DFT results

Formula; Symmetry; Functional; Volume [Å³ per atom]
ZrURbTe5; #51; r2SCAN+rVV10; 34.1